Computed values

crystal	case	functional	remark	result
NH2- and H-passivated Si(100)-(2×1) with one of each on every dimer and the NH2 groups lined up on a single side of the row	reaction Si-H* + MoCl5 → Si-Cl* + MoHCl4 at a full inhibitor layer of butanethiol (bound by BuSH + NH2* → C4H9S* + NH3; 3.4 per nm²), less one molecule per cell,, 10 Pa gas pressure, 1.18 nm² cell	transition-state theory on optB88-vdW//r²SCAN+rVV10	not checked against measurements; an electron may have moved between the precursor and the surface; with estimated vibrations	Arrhenius activation energy referenced to the adsorbed state at 400 °C 0.99 eV; log10 of the rate constant from the adsorbed state in s⁻¹ at 400 °C 6.0; common logarithm of the rate coefficient for the reverse process (per second) at 400 °C 9.1; decadic logarithm of the reaction probability per incident molecule at 400 °C -2.2
clean (110) surface of molybdenum	Mo(CO)6 adsorbed on a full inhibitor layer of diethyl sulfide (bound by Et2S → C2H5S* + C2H5*; 2.6 per nm²), 1.54 nm² of surface per supercell	transition-state theory on r²SCAN+rVV10	not checked against measurements; with estimated vibrations	Arrhenius activation energy of molecular desorption at 250 °C 0.50 eV; log10 of the pre-exponential factor for molecular desorption in s⁻¹ at 250 °C 16.4; log10 of the rate constant for non-dissociative desorption in s⁻¹ at 150 °C 10.4; log10 of the rate constant for non-dissociative desorption in s⁻¹ at 250 °C 11.6; log10 of the rate constant for non-dissociative desorption in s⁻¹ at 350 °C 12.3
bare TiN(100)	reaction [C3H4F3S]* + Ru(tmm)(CO)3 → [C3H4F3S]Ru(tmm)(CO)2* + CO (Ru(tmm)(CO)3 = tricarbonyl(trimethylenemethane)ruthenium) at a full inhibitor layer of CF3C2H4SH (bound by CF3C2H4SH → C3H4SF3* + ½ H2; 5.6 per nm²), 1.78 nm² cell, gas at 10 Pa	transition-state theory on optB88-vdW//r²SCAN+rVV10	not checked against measurements; from a constrained structure, not a true saddle; the final products' energy is unknown; with estimated vibrations	base-10 logarithm of the per-site net rate in s⁻¹ at 150 °C, assuming no competing reactions -95.3; base-10 logarithm of the per-site net rate in s⁻¹ at 250 °C, assuming no competing reactions -77.5; base-10 logarithm of the per-site net rate in s⁻¹ at 350 °C, assuming no competing reactions -65.5
clean (110) surface of tungsten	reaction AlMe3 → AlMe2* + Me* (AlMe3 = trimethylaluminium) at a full inhibitor layer of butanethiol (bound by BuSH → C4H9S* + ½ H2; 6.1 per nm²), less one molecule per cell,, 1.48 nm² of surface per supercell	optB88-vdW//r²SCAN+rVV10	not checked against measurements; the inhibitors move aside, over an unknown barrier; the reference layer relaxed to a lower form	energy change of reaction from isolated reactants to adsorbed products -0.98 eV
clean (111) surface of copper	reaction NiCp2 → C10H9Ni* + H* (by C-H scission; NiCp2 = bis(cyclopentadienyl)nickel) at a full inhibitor layer of aniline (bound by aniline → C6H6N* + ½ H2; 5.4 per nm²), less one molecule per cell,, 1.48 nm² of surface per supercell	r²SCAN+rVV10	not checked against measurements	energy of the transition state with respect to the separated reactants 2.21 eV; Ea from the adsorbed state 2.76 eV; TS energy on the inhibited surface relative to that on the uninhibited surface, each at its best site 2.19 eV; energy change of reaction from isolated reactants to adsorbed products 1.66 eV
amorphous HfO2 with 6.7 OH per nm²	tris(methylcyclopentadienyl)yttrium adsorbed on a full inhibitor layer of aniline (bound by aniline + OH* → C6H6N* + H2O; 4.2 per nm²), less one molecule per cell,, 1.19 nm² cell	rev-vdW-DF2//r²SCAN+rVV10	not checked against measurements; one patch of a glass that a learned potential made	non-dissociative adsorption energy (negative if bound) -0.84 eV
bare Ru(0001)	reaction [C6H8]H* + RuO4 → [C6H8]ORuO2(OH)* at a full inhibitor layer of 1-hexyne (bound by BuCCH → C6H9* + ½ H2; 6.3 per nm²), 1.57 nm² cell, gas at 10 Pa	transition-state theory on optB88-vdW//r²SCAN+rVV10	not checked against measurements; an unconfirmed saddle; its electronic state is in doubt; the adsorbed precursor is ionized, so this holds only at about one per cell; with estimated vibrations	base-10 logarithm of the per-site net rate in s⁻¹ at 150 °C, assuming no competing reactions -5.1; base-10 logarithm of the per-site net rate in s⁻¹ at 250 °C, assuming no competing reactions -4.2; base-10 logarithm of the per-site net rate in s⁻¹ at 350 °C, assuming no competing reactions -3.6
amorphous SiO2 surface with an OH density of 4.1 nm⁻²	reaction Ru(tmm)(CO)3 → Ru(tmm)(CO)2* + CO (Ru(tmm)(CO)3 = tricarbonyl(trimethylenemethane)ruthenium) at a full inhibitor layer of octylphosphonic acid (bound by OctPO3H2 + OH* → PC8H18O3* + H2O; 4.1 per nm²), less one molecule per cell,, 1.45 nm² of surface per supercell	optB88-vdW//r²SCAN+rVV10	not checked against measurements; a higher saddle may lie on the way; from a constrained structure, not a true saddle; one patch of a glass that a learned potential made; the reference layer relaxed to a lower form; the slab has a lower form	energy of the transition state with respect to the separated reactants 1.71 eV; Ea from the adsorbed state 2.48 eV; TS energy on the inhibited surface relative to that on the uninhibited surface, each at its best site 1.01 eV
pristine cubic TaN(100), distorted	reaction RuCpEt(CO)2 → C9H9O2Ru* + H* (by C-H scission, with the H going to the surface's N; RuCpEt(CO)2 = dicarbonyl(cyclopentadienyl)(ethyl)ruthenium), 1.54 nm² of surface per supercell	rev-vdW-DF2//r²SCAN+rVV10	r2SCAN+rVV10 missed its lab check on barriers; a structure isn't fully relaxed; its electronic state is in doubt; the ideal slab's distortion is peculiar to this cell	Ea from the adsorbed state 1.59 eV; energy of the transition state with respect to the separated reactants -0.94 eV
Si0.5Ge0.5(100), with OH on each dimer's Si and H on its Ge, on alternate sides of the row	MoCl5 adsorbed, 1.22 nm² cell	r²SCAN+rVV10	not checked against measurements; one random arrangement of the alloy	non-dissociative adsorption energy (negative if bound) -1.66 eV
disordered RuO2 layer on Ru(0001), with 3.8 OH per nm² (a model of ruthenium's native oxide)	reaction C3H9Si* + H2O → C3H10OSi + H* at a full inhibitor layer of (dimethylamino)trimethylsilane (bound by SiMe3(NMe2) + H* → SiC3H9* + C2H7N; 2.5 per nm²), 1.57 nm² cell, gas at 10 Pa	transition-state theory on r²SCAN+rVV10	this method missed its lab check on layers' densities and losses; a higher saddle may lie on the way; a lower path may exist; one patch of a glass that a learned potential made; with estimated vibrations	log10 of the prefactor of the reaction from the adsorbed state in s⁻¹ at 250 °C 12.9; log10 of the rate constant from the adsorbed state in s⁻¹ at 250 °C -6.4
amorphous Ta2O5 surface with an OH density of 4.7 nm⁻²	reaction O-H* + MoCl5 → O-MoCl4* + HCl at a full inhibitor layer of trimethoxy(propyl)silane (bound by Si(nPr)(OMe)3 + H* → SiC5H13O2* + CH4O; 1.6 per nm²), 1.27 nm² of surface per supercell	r²SCAN+rVV10	not checked against measurements; one patch of a glass that a learned potential made; the slab has a lower form	energy of the transition state with respect to the separated reactants 0.07 eV; Ea from the adsorbed state 1.26 eV; TS energy on the inhibited surface relative to that on the uninhibited surface, each at its best site 2.21 eV; reaction energy between isolated reactants and isolated products -0.28 eV